First-principles data

| Crystal | System | Theory | Valence band maximum below the vacuum level [eV] | experiment |
|---|---|---|---|---|
| B1 lead sulfide | (001) facet, 5.9 Å film | LDA | 4.7 | PbS (Fm-3m): ionisation energy = 5 eV (photoemission threshold) |